Formula; System; Method; Remark; Adsorption-induced vacuum level shift ΔE_vac (relative to the surface without adsorbate) [eV]
silylated SiO2 (α-cristobalite, (101) face) with 2.4 –OSi(CH₃)₃ and 2.4 residual OH per nm²; intact adsorbed benzaldehyde, coverage 0.61 per nm²; r²SCAN on r²SCAN+rVV10 geometries; "one of several forms of this termination; at best metastable, as a reacted form is lower"; -0.42
a-Al2O3 functionalized with OH at 7.2 groups/nm²; intact adsorbed Hf(OiPr)4, coverage 0.45 per nm²; r²SCAN on r²SCAN+rVV10 geometries; "one small patch, and a learned potential made the glass; the surface is metastable, as it has a lower form"; -0.22